First-principles data

Calculations on a Zn atom (bonded to 4 O at 1.97 to 2.05 Å) in amorphous In-Ga-Zn oxide (In:Ga:Zn = 2:3:1) (defect-free, quenched sample 2) with r²SCAN (remark: such values missed their lab check; a learned potential made the glass) yield a ⁶⁷Zn quadrupole coupling constant (C_Q) of -8.5 MHz and an electric field gradient asymmetry parameter of 0.42.
With DD-PBE0, we obtain for interstitial H in amorphous In-Ga-Zn oxide (In:Ga:Zn = 10:1:1) (177-atom sample no. 5) (remark: a learned potential made the glass; the activation energy is too high, to judge by measurements) a long-range diffusion barrier relative to the most stable site, q = +1 of 1.51 eV.
Calculations on B₂H₆ adsorbed on a bare amorphous InGaZnO₄ slab (coverage 0.86 per nm², reacted: split into B2H5 (on O) and H (on O), 1 B-H bond opened) with RPBE-D3//r2SCAN+rVV10 (remark: not checked against measurements; electrons probably enter the slab's conduction band, so it's sensitive to the cell and method; one small patch, and a learned potential made the glass; other products may be lower) yield a reactive adsorption energy from the gas (negative if exothermic) of -1.43 eV.
With r²SCAN, we obtain for a C(Si) center in 4H-CSi (polytype 4H, defect charge 0, Si position with 4-fold C coordination at 1.88-1.89 Å) a Bader charge on a single C atom at 0.0 Å from the defect centre of 0.09 e, a C Bader charge averaged over 4 atoms located 1.7 Å from the center of the defect of -2.00 e, a Si Bader charge averaged over 11 atoms located 3.0 Å from the center of the defect of 2.71 e, a Bader charge on a single C atom at 3.2 Å from the defect centre of -2.74 e, a C Bader charge averaged over 2 atoms located 4.7 Å from the center of the defect of -2.71 e and a Bader charge on a single Si atom at 5.1 Å from the defect centre of 2.75 e.
With r2SCAN+rVV10, we obtain for rutile TiO2 with 1 Al for Ti and 1 Ta for Ti in 8 formula units (lowest arrangement found, (110) film clamped to the lattice of SnO2, space group Cm) (remark: not checked against measurements; functionals give different space groups; for one orientation of the dopants) a theoretical Eg of 2.42 eV.
Calculations on the reaction C4H12NSi* + H2O → C4H13NOSi + H* at a full inhibitor layer of bis(dimethylamino)dimethylsilane (bound by SiMe2(NMe2)2 + H* → SiC4H12N* + C2H7N; 2.0 per nm²) on a-TiO₂ with an OH site density of 4.1 sites/nm² (supercell area of 1.46 nm²) with r2SCAN+rVV10 (remark: this method missed its lab check on layers' densities and losses; one patch of a glass that a learned potential made) yield an Ea from the adsorbed state of 1.10 eV, an apparent activation energy relative to the separated reactants of 0.29 eV, an adsorbed-product state energy with respect to the isolated reactants of -0.46 eV, an overall reaction energy, separated reactants to separated products of 1.08 eV and an energy cost of desorbing the volatile by-product of 1.54 eV.
Calculations on a surface O atom (bonded to Si, and to Hf of the adsorbate; 0.2 Å below the adsorbate-free surface's top heavy atom; one of 3 alike) beside the adsorbed product of the step O-H* + (O)2Hf(NEtMe)2* → (O)3Hf(NEtMe)* + HNEtMe (earlier: Hf(NEtMe)4 binds at O-H and loses NEtMe as HNEtMe, then the grafted group loses NEtMe as HNEtMe to another O-H) on SiO₂ (amorphous, 4.1 surface OH per nm²) (surface coverage 0.69 nm⁻²) with r2SCAN+rVV10 (remark: one small patch, and a learned potential made the glass; the surface is metastable, as it has a lower form; the product may have lower forms) yield an O-Si bond distance of 1.59 Å and an O–Hf bond length to the adsorbate of 2.07 Å.
Calculations on an H atom (neighbours Zn at 1.72 Å (which has 4 O), Zn at 1.76 Å (4 O); nearest O at 2.52 and 2.59 Å) at interstitial H (charge -1; as H on metal; nearest metals Zn at 1.7 Å, Zn at 1.8 Å, Ga at 2.5 Å, Zn at 3.1 Å and Ga at 3.3 Å) in amorphous Ga-Zn oxide (Ga:Zn = 1:1) with r²SCAN (remark: such values missed their lab check, which had only other elements; a learned potential made the glass; usually not the lowest form at this charge; the sign means little, as η is near 1) yield an electric quadrupole coupling constant C_Q of the ²H nucleus of 0.040 MHz and an electric field gradient asymmetry parameter of 0.95.
Calculations on the transition state of the gas-phase protolysis TiCpCl3 + CH3OH → Ti(CH3O)CpCl2 + HCl (reaction path with spin multiplicity 1) with ωB97X-D3(BJ) yield an imag. freq. (abs. value) of 289 1/cm and a Hirshfeld group charge Q of the atoms originating from the first reactant of -0.09 e.
With PBE0-D3(BJ) on r2SCAN+rVV10 geometries, we obtain for the reaction Si-O + HBr → Si-Br + H-O of one molecule with one Si-O bond in organosilicate glass (SiCOH) with CH3/Si = 2/3 (Si₂₇C₁₈O₄₅H₅₄ model) (attack on Si bonded to 3 O and 1 C, cleaving one 1.63 Å bond to O that bridges 2 Si at 140°, site chosen for low TS energy) (remark: the same calculation in r2SCAN+rVV10 missed its lab check on reaction energies; the glass is a bond-switching model) an overall reaction energy from the free gas molecule and guest-free glass to the product (negative if downhill) of -0.20 eV.
Calculations on a Zr atom (bonded to 4 Cl, and to 3 N of the surface) of intact adsorbed ZrCl4 on bare β-Si3N4(0001) (coverage 0.67 per nm²) with r2SCAN ΔSCF on r2SCAN+rVV10 geometries (remark: not checked against measurements; the surface is metastable, as it has a lower form; less sure, as electrons probably drifted into a level that the hole pulls down; less sure for a transition metal in a compound) yield a ΔBE(Zr 3d5/2) vs. gas-phase ZrCl₄ (reference Zr bonded to 4 Cl) of -1.78 eV and a final-state term of ΔBE(Zr 3d5/2) vs. gas-phase ZrCl₄ (reference Zr bonded to 4 Cl) of -1.70 eV.
With ωB97X-D3(BJ), we obtain for gaseous LaI2⁺ (singlet, cation of: lanthanum diiodide) a distance from central La to ligand I of 2.784 Å and an angle I-La-I of 106 degrees.
With r²SCAN, we obtain for cubic (zinc blende) GaN with 8.33% cation substitution by Zn and 8.33% anion substitution by O (fully relaxed, single Ga₄₄Zn₄N₄₄O₄ SQS) (remark: not checked against measurements) an energy difference from the wurtzite phase, E − E_wurtzite of 8.3 meV per formula unit.
Calculations on the gas-phase reaction MoOCl4 + Si(OCH3)(OSiH3)3 → MoO(CH3O)Cl3 + SiCl(OSiH3)3 (second reactant: a molecular model of a methoxy group; surface modeled: silica) with transition-state theory with Eckart tunneling on ωB97M-V//ωB97X-D3(BJ) (remark: not checked against measurements) yield a log10 of the fraction of collisions leading to reaction at 100 °C (high-pressure limit) of -14.3, a log10 of the fraction of collisions leading to reaction at 200 °C (high-pressure limit) of -13.0, a log10 of the fraction of collisions leading to reaction at 300 °C (high-pressure limit) of -12.0 and a log10 of the fraction of collisions leading to reaction at 400 °C (high-pressure limit) of -11.3.
Calculations on the third transition state in the aqueous cleavage of the Si-O bond of SiF2-O in the ring SiF2O(SiH2O)2 (a cluster model of strained SiO2) by HF with H3O⁺ (3 further explicit waters, etchant at 1 mol/L, its parts already together, associative path; at this point: Si-O breaks) with B3LYP-D4/C-PCM yield a Si–O distance to the leaving group of 2.137 Å and an unsigned wavenumber of the imaginary mode of 114 1/cm.
Calculations on the reaction Br(g) → Br(surface) on initially bare Au(100), after adsorbing 5.9 Br per nm² (1.34 nm² cell) with rev-vdW-DF2//r2SCAN+rVV10 (remark: r2SCAN+rVV10 missed its lab check) yield a ΔEr averaged over coverage from 0 to this value of -2.45 eV.